Task: estimate the DFT (r2SCAN) result for PbPdSi(P2O7)2 [P21/m, monoclinic].
Answer: shortest P–O distance 1.50 Å, shortest Si–O distance 1.74 Å, shortest Pd–O distance 2.00 Å and shortest Pb–O distance 2.46 Å

Q: What does r²SCAN+U give for Sr2CrMoO6 [P21/c, monoclinic]?
A: The opposite-spin valence band edge below the VBM is 0.57 eV and the absolute difference between majority- and minority-spin CBM energies is 1.18 eV.